Computed values

Task: estimate the PET-MAD-S 1.6+D3(BJ) (machine-learned potential) result for Zr3GeO8 (space group Pmmm) (+1% uniaxial strain along [010]).
Answer: ΔE vs. the undeformed cell 1.358 meV/atom and uniaxial stress (+ tensile, − compressive) 3.582 GPa

Q: What does PET-OMAD-S (machine-learned potential) give for Ag<sub>9</sub>Pd<sub>5</sub> (space group P3m1, no. 156)?
A: The second-order elastic constant C<sub>44</sub> is 36.66 GPa.

Q: What does TPSS give for AlBN<sub>2</sub> (space group R3m, no. 160) (-1% biaxial strain in the (0001) plane)?
A: The calculated band gap is 3.10 eV.

Q: What does PBE give for Co<sub>2</sub>Pd<sub>3</sub>As (space group C2/m, no. 12)?
A: The formation enthalpy is -0.08 eV atom⁻¹.

Q: What does PET-OMat-S+D3(BJ) (machine-learned potential) give for ordered WS<sub>1.5</sub>Te<sub>0.5</sub> (space group Pmc2<sub>1</sub>, no. 26) (-3.6% uniaxial strain along [100], other dimensions held)?
A: The ΔE vs. the undeformed cell is 16.82 meV/atom and the uniaxial stress (+ tensile, − compressive) is -7.905 GPa.

Task: estimate the PBE result for scheelite calcium tungstate (at 6 GPa).
Answer: CBM effective mass 3.50 m0

Q: What does PW91 give for a two-dimensional (2D) nanosheet of In<sub>3</sub>AlGa<sub>2</sub>Se<sub>6</sub> (remark: doubtful)?
A: The ionization potential (IP) is 5.93 eV.

Q: What does PET-OMAD-S (machine-learned potential) give for Hf<sub>3</sub>CN (space group R3m, no. 160)?
A: The formation enthalpy is -1.25 eV atom⁻¹.

Task: estimate the Stillinger-Weber (force field) result for Zn5S2Se2Te (space group R3m) (+1.6% biaxial strain in the (0001) plane).
Answer: ΔE vs. the undeformed cell 6.304 meV/atom and avg. in-plane stress (+ = tension) 2.703 GPa

Q: What does PBEsol give for CdGeTi2O6 (space group R3) (remark: doubtful: it includes the strain energy of another functional's geometry)?
A: The formation enthalpy is -2.30 eV atom⁻¹.

Task: estimate the r²SCAN result for Sr<sub>2</sub>Lu<sub>2</sub>Mn<sub>4</sub>O<sub>11</sub> (space group Cmmm, no. 65).
Answer: largest on-site spin moment 3.710 μ_B

Task: estimate the PBEsol result for Pb<sub>2</sub>SnNb<sub>3</sub>O<sub>9</sub> (space group P-3m1, no. 164) (+2% uniaxial strain along [11-20]).
Answer: volume 13.2 Å3/atom

Q: What does PBEsol give for magnesium sulfide (space group F-43m, no. 216)?
A: The bulk modulus K is 58 GPa.
As measured, MgS (Fm-3m) has a bulk modulus of 78.9 GPa.

Q: What does LDA give for In<sub>2</sub>AsBi (space group P-4m2, no. 115) (on the lattice of In2AsSb)?
A: The DOS near E<sub>F</sub> (about ±0.2 eV) is 0.388 states/eV per atom and the average v<sub>F</sub> is 10.18 10⁵ m/s.

Task: estimate the PET-OMat-S (machine-learned potential) result for HfB (space group Fm-3m) (on the lattice of HfC).
Answer: bulk modulus K 270 GPa

Task: estimate the PBEsol result for ZrSi5N8 (space group Pm).
Answer: D<sub>calc</sub> 3.553 g/cc, average distance from each atom to its closest neighbor 1.753 angstrom, a-axis length 7.775 angstrom, b-axis lattice constant 2.987 angstrom, unit-cell edge length c 7.822 angstrom and cell angle beta (conventional cell) 117.8 deg

Q: What does r²SCAN give for chromium antimonide (space group F-43m, no. 216) (at 10 GPa) (remark: doubtful: it includes the strain energy of another functional's geometry)?
A: The enthalpy with the P63/mmc phase taken as zero is 860.8 meV/atom.

Q: What does r²SCAN give for B2 nickel monoaluminide (at 4 GPa)?
A: The a-axis length is 2.841 angstrom, the D<sub>calc</sub> is 6.204 g/cc, the average distance from each atom to its closest neighbor is 2.460 angstrom, the minimum first-shell coordination distance d<sub>min</sub> of Al is 2.460 angstrom, the distance from aluminum to the furthest atom in its first coordination sphere is 2.460 angstrom and the volume strain ε<sub>V</sub> is -2.130 %.
When NiAl (B2 (CsCl type), Pm-3m) at ambient pressure is measured, a = 2.887 Å (stoichiometric). When NiAl (Pm-3m) at ambient pressure is measured, the density is 5.9 g/cm³ (298 K).

Task: estimate the LDA result for cubic barium zirconate (-0.8% uniaxial strain along [111]).
Answer: ΔE vs. the undeformed cell 0.730 meV/atom and uniaxial stress (+ tensile, − compressive) -1.837 GPa

Q: What does GFN1-xTB (tight binding) give for Si<sub>2</sub>CGe (space group P-4m2, no. 115) (+2% biaxial strain in the (001) plane)?
A: The DOS near E<sub>F</sub> (about ±0.2 eV) is 0.074 states/eV per atom, the ΔE vs. the undeformed cell is 7.933 meV/atom and the avg. in-plane stress (+ = tension) is 3.920 GPa.

Q: What does RPBE+SOC give for a two-dimensional (2D) nanosheet of WNbSSe<sub>3</sub>?
A: The DOS near E<sub>F</sub> (about ±0.2 eV) is 0.610 states/eV per atom.

Task: estimate the PET-OMAD-S (machine-learned potential) result for ZnHg<sub>5</sub>Te<sub>6</sub> (space group P31m, no. 157) (remark: without LO-TO splitting).
Answer: highest phonon wavenumber at q = 0 (without LO–TO splitting) 171 1/cm

Q: What does PBE give for ZrPdSi<sub>2</sub> (space group P4/mmm, no. 123)?
A: The formation enthalpy is -0.56 eV atom⁻¹.

Task: estimate the PBE result for marcasite-type RuSb2 (space group Pnnm) (+0.75% biaxial strain in the (100) plane).
Answer: ΔE vs. the undeformed cell 1.583 meV/atom and avg. in-plane stress (+ = tension) 1.425 GPa